Calculated properties

NiAs-type molybdenum mononitride, +4.5% biaxial strain in the (0001) plane, other dimensions held
functional: r2SCAN meta-GGA
DOS within ~0.2 eV of EF: 0.519 states/eV per atom
average electron speed at the Fermi level: 6.333 10⁵ m/s

monoclinic Si2CGe (Cm), -0.5% biaxial strain in the (001) plane
functional: r2SCAN meta-GGA
DOS within ~0.2 eV of EF: 0.346 states/eV per atom

Bi2RuAlO6 (Pmm2), on the lattice of Bi2RuFeO6
functional: DFT (PBE)
DOS within ~0.2 eV of EF: 0.396 states/eV per atom
spin polarization near the Fermi level: -55.88 %
highest spin moment of any atom: 0.317 Bohr magnetons

orthorhombic InBAsSb (Pmm2)
functional: AM05
DOS within ~0.2 eV of EF: 0.461 states/eV per atom
average electron speed at the Fermi level: 6.820 10⁵ m/s

4H-Au (P63/mmc), +0.75% uniaxial strain along [0001]
functional: PW91
remark: doubtful: the k-mesh, or the interpolation on it, may be too coarse
DOS within ~0.2 eV of EF: 0.293 states/eV per atom

cubic PdSi (palladium monosilicide) (P213)
functional: DFT (PBEsol)
DOS within ~0.2 eV of EF: 0.316 states/eV per atom

RuFeBr6, sheet, +0.8% biaxial strain in its plane
functional: DFT (PBE)
DOS within ~0.2 eV of EF: 1.144 states/eV per atom
spin polarization near the Fermi level: -1.31 %
highest spin moment of any atom: 3.516 Bohr magnetons

cubic YGa3 (Pm-3m)
functional: WC
DOS within ~0.2 eV of EF: 0.400 states/eV per atom

hexagonal MnTe (manganese telluride) (P63/mmc)
functional: vdW-DF
remark: doubtful
DOS within ~0.2 eV of EF: 0.173 states/eV per atom

orthorhombic PtSn4 (Ccce), +1.5% biaxial strain in the (001) plane
functional: DFT (PBEsol)
DOS within ~0.2 eV of EF: 0.392 states/eV per atom
E(ε) − E(0): 3.709 meV per atom
average in-plane stress (tensile positive): 1.606 GPa

cubic SbAs (antimony arsenide) (Pm-3m)
functional: DFT (PBE)
remark: doubtful
DOS within ~0.2 eV of EF: 0.674 states/eV per atom
average electron speed at the Fermi level: 11.18 10⁵ m/s

cubic Pt3Fe (Pm-3m), on the lattice of Pt3Sn
functional: PW91
DOS within ~0.2 eV of EF: 1.101 states/eV per atom
average electron speed at the Fermi level: 2.864 10⁵ m/s
spin polarization near the Fermi level: -36.39 %
highest spin moment of any atom: 3.426 Bohr magnetons
observed: unstrained Pt3Fe (Pm-3m): ordered moment 3.3 μB (for Fe)

tetragonal MnFeNi2 (I-4m2), +1.5% uniaxial strain along [100]
functional: DFT (PBEsol)
remark: not the ground state; doubtful: the cells may be in different spin or electronic states, so their differences needn't come from the stated change
DOS within ~0.2 eV of EF: 0.950 states/eV per atom
average electron speed at the Fermi level: 2.373 10⁵ m/s
spin polarization near the Fermi level: -20.58 %
highest spin moment of any atom: 3.039 Bohr magnetons
E(ε) − E(0): 5.415 meV per atom
longitudinal stress in uniaxial tension (+) or compression (−): 0.847 GPa

tetragonal PdPb2 (I4/mcm), -3% uniaxial strain along [001]
functional: DFT (PBEsol)
DOS within ~0.2 eV of EF: 0.508 states/eV per atom

cubic NbRu2Ag (Fm-3m)
functional: DFT-LDA
DOS within ~0.2 eV of EF: 1.182 states/eV per atom
average electron speed at the Fermi level: 3.417 10⁵ m/s

orthorhombic ordered In0.5Al0.5Sb (Pmm2)
functional: DFT (PBEsol)
DOS within ~0.2 eV of EF: 0.424 states/eV per atom
average electron speed at the Fermi level: 9.547 10⁵ m/s